First-principles data

crystal	space group	system	functional	remark	work function [eV]
Ta2AlC MAX phase	P63/mmc	(10-10) surface, 10.6 Å film	r2SCAN+SOC	-	4.23
Sc₃CuAl₂	P4/mmm	(101)-oriented surface, 12.3 Å film	HSE06	-	3.55
TiPd	P21/m	(010) surface, 6.8 Å film	r²SCAN	-	4.14
LaNiCuSi₂	I4̄m2	(100)-oriented surface, 8.2 Å film	AM05	-	3.55
Nb3Te2	I4/mmm	sheet, 1 layer	vdW-DF3-opt2	-	4.02
ordered Ta₀.₅Nb₂.₅W	I4/mmm	(100)-oriented surface, 11.4 Å film	r²SCAN	-	4.61
YSc₄	I4/m	(110)-oriented surface, 10.4 Å film	LDA	-	3.22
FePt₅Zn₄	P4/mmm	(110)-oriented surface, 6.0 Å film	HSE06	-	4.70
ScTe	P4/nmm	(110)-oriented surface, 5.6 Å film	r²SCAN	-	3.66
Fe₂Ge	-	film with its surfaces parallel to the (101̄0) planes, about 11 Å thick, with Ni for the outermost Fe	HSE06	doubtful	4.67
Ti₃WRu₂	-	film with its surfaces parallel to the (110) planes, about 9 Å thick, with Co for the outermost Ru	vdW-DF-cx	-	3.86
SrN	C2/m	(001) surface, 13.3 Å film	HSE06	-	1.56
Ag₃Sn	-	film with its surfaces parallel to the (100) planes, about 9 Å thick ({11-20} on the underlying hexagonal axes)	r²SCAN	-	4.28
NbSiSe	P4/nmm	2D form, 1 layer	r2SCAN+D3(BJ)	doubtful	4.61
Co₂ZnAl₃	P4/mmm	(110)-oriented surface, 4.0 Å film	r²SCAN	-	4.66
Fe₃Si	P6₃/mmc	(0001)-oriented surface, 4.1 Å film	PBEsol	-	5.05